gas-phase reaction MoCl5 + cyclo[OSiH2OSiH2OSiH2OSiH2] → Mo(OSiH2OSiH2OSiH2OSiH2Cl)Cl4, second reactant: a molecular model of a siloxane ring of four Si; surface modeled: silica | PBE0-D3(BJ)//ωB97X-D3(BJ) (remark: not checked against measurements) | 298 K activation enthalpy for the doublet channel measured from the separated-reactant asymptote: 38.7 kJ/mol
gas-phase reaction C6H5NH2 + Si(OH)3(Si(OH)3) → SiH(OH)3 + Si(OH)3(NHC6H5), second reactant: a molecular model of an oxygen vacancy, which is an Si-Si bond; surface modeled: silica | r2SCAN-D4//ωB97X-D3(BJ) (remark: not checked against measurements) | enthalpic barrier at 298 K from infinitely separated reactants along the singlet reaction path: 107.2 kJ/mol
gas-phase ligand exchange between NbF5 and BCl3 to form NbClF4 and BCl2F | PW6B95-D3(BJ)//ωB97X-D3(BJ) (remark: not checked against measurements) | enthalpic barrier at 298 K from infinitely separated reactants along the singlet reaction path: -0.9 kJ/mol
gas-phase ligand exchange between IrF6 and Al(CH3)2Cl to form IrClF5 and Al(CH3)2F | ωB97M-V//ωB97X-D3(BJ) (remark: not checked against measurements; the saddle lies below the separated products; strong spin-orbit coupling is left out) | ΔH_act at 298 K (quartet PES, separated reactants as zero): -93.1 kJ/mol